The band of the bend of NH bonded to two Si (mixed with the torsion of NH2 bonded to Si; the lower in wavenumber of 2 such; one mode per cell) at the reacting site before the step N-H* + N-HfCl3* → (N)2HfCl2* + HCl (earlier: HfCl4 binds at N-H and loses Cl as HCl) on β-Si3N4(0001) with 6.0 NH2 and 6.0 NH per nm² (1.5 nm² cell) was studied in PBEsol (remark: such values missed their lab check in r2SCAN+rVV10), where its harmonic wavenumber equals 689 cm-1. A C-on-O substitution neighboring an Y-on-Hf substitution (C_O–Y_Hf) in HfZrO4 (No. 7) (polar orthorhombic phase, Hf and Zr in alternate (001) planes, charge +1, at a 3-fold site of O, C1 symmetry, local vibrational mode: the only one) was studied in r²SCAN (remark: its lab check passed, but had no case like this), where its harmonic wavenumber equals 943 cm-1 and its harmonic wavenumber (¹³C in place of ¹²C at the defect's C) equals 914 cm-1. Within PBEsol, the band of the symmetric C-H stretch of CH3 bonded to O (one mode per cell) at the reacting site after the step O-H* + SiMe3(OMe) → O-SiMe2(OMe)* + CH4 on α-cristobalite SiO2(101) with a single-silanol density of 4.9 nm⁻² (simulation cell of 1.6 nm²) (remark: such values missed their lab check in r2SCAN+rVV10; the product may have lower forms) is found to have a harmonic wavenumber of 2935 cm-1. Within rev-vdW-DF2, the band of the bend of OH bonded to two Ga (one mode per cell) at the reacting site after the step O-GaMe2* + H2O → O-GaMe(OH)* + CH4 (earlier: GaMe3 binds at O-H and loses Me as CH4) on amorphous InGaZnO4 with 6.9 OH/nm² (simulation cell of 1.2 nm²) (remark: such values missed their lab check in r2SCAN+rVV10; one small patch, and a learned potential made the glass; the product may have lower forms) is found to have a harmonic wavenumber of 899 cm-1. Within PBEsol at r2SCAN's lattice, an Al-on-La substitution neighboring a Sr-on-La substitution (Al_La–Sr_La) in A-La2O3 (charge -1, C1 but nearly Cs symmetry, local vibrational mode: the 3rd highest of 4) (remark: its lab check passed, but had no case like this) is found to have a harmonic wavenumber of 637 cm-1. An Al-on-Ge substitution neighboring an interstitial H atom (Al_Ge–H_i) in rutile GeO2 (charge 0, C1 symmetry, local vibrational mode: the 2nd highest of 4, a bend or wag of H across its bond to O) was studied in HSE06 at r2SCAN's lattice, where its harmonic wavenumber equals 1253 cm-1. Within r2SCAN+rVV10, a gain peak (mostly the antisymmetric C-H stretch of CH3 bonded to N) in the infrared difference spectrum (after less before, reacting groups only, field normal to the surface, 20 cm-1 line width) of the step SiMe3(NMe2) → SiMe3* + NMe2* on bare Al(111) (1.1 nm² cell) (remark: such values missed their lab check in r2SCAN+rVV10; the product may have lower forms) is found to have a harmonic wavenumber of 3035 cm-1. The band of the antisymmetric C-H stretch of CH3 bonded to Ir (2 modes per cell) at the reacting site before the step Me* → CH2* + H* (earlier: Me is adsorbed alone) on pristine Ir(111) (simulation cell of 1.0 nm²) was studied in r2SCAN+rVV10 (remark: such values missed their lab check in r2SCAN+rVV10), where its harmonic wavenumber (intensity-weighted mean) equals 3105 cm-1, its anharmonic wavenumber (Morse estimate) equals 2972 cm-1 and its harmonic wavenumber with D in place of H equals 2301 cm-1.